Crystal, Space group, System, Method, Remark, Result
16-formula-unit anatase TiO2 cell containing 2 Nd_Ti and 1 oxygen vacancy (V_O), -, "most favorable arrangement found, P1 symmetry, no external stress, a ≤ b in the ideal anatase frame", PBEsol on r2SCAN+rVV10 geometries, not checked against measurements, mean Born effective charge of O along a -2.87 e; mean Born effective charge of O along b -3.05 e; mean Born effective charge of O along c -2.66 e
beta-Si3N4, P63/m, "interstitial Si, charge +3, Cs symmetry, local vibrational mode: the highest of 2 found about its light atoms, mostly of atoms other than the defect's Si, in a phonon gap", r2SCAN, further local modes may be missing; may lie within the host's longitudinal optical band, "share of the mode's kinetic energy (on an N 1.94 Å from the defect's Si, the higher in share of 2 such) 0.40; share of the mode's kinetic energy (on an N 1.94 Å from the defect's Si, the lower in share of 2 such) 0.18; share of the mode's kinetic energy (on a Si 2.46 Å from the defect's Si) 0.14; share of the mode's kinetic energy (on a nearby N) 0.07"
"reactant-side complex (HF + Si(OCH3)(OSiH3)3 → CH3OH + SiF(OSiH3)3, gas phase)", -, singlet; second reactant: a molecular model of a methoxy group; surface modeled: silica, r2SCAN-D4//ωB97X-D3(BJ), not checked against measurements, enthalpy at 298 K relative to the separated reactants -36.8 kJ/mol
substitutional carbon at the oxygen site in a monoclinic HfO2(010) capacitor with two W(110) electrodes and 5.6 extra oxygen atoms per nm², -, "d = 1.5 Å from the electrode's outermost plane, interface 1, 2 Hf + 2 W coordination, 9.4×10¹³ cm^-2", PBEsol, one site in one model; not checked against measurements, formation energy at the electrode's Fermi level (against graphite and O2 molecules) 4.40 eV